Calculated properties

* PdGe/SiGe(110) Schottky junction: r2SCAN with HSE06 band edges Schottky barrier Φ_n 0.69 eV, Schottky barrier Φ_p 0.34 eV
* substitutional Pt on the Ti site at the Ti5Si3(10-11)/Si(001) interface, 2D concentration of 1.69×10¹⁴ atoms per cm²: HSE06 hybrid DFT (remark: another sort of site lies lower; a nearly equal site gives another shift; an idealized interface; the same calculation in r2SCAN failed its lab check) electron SBH 0.56 eV, hole Schottky barrier height 0.59 eV